Calculated properties

| crystal | space group | case | theory | net spin moment [Bohr magnetons per atom] | measured |
|---|---|---|---|---|---|
| rhombohedral CoMnO₃ | R3̄ | ε_[0001] = +3%, uniaxial | DFT (PBEsol) | 0.00 | unstrained CoMnO3 (ilmenite, R-3): saturation moment per atom 0.14 μB (approximate, per formula unit) |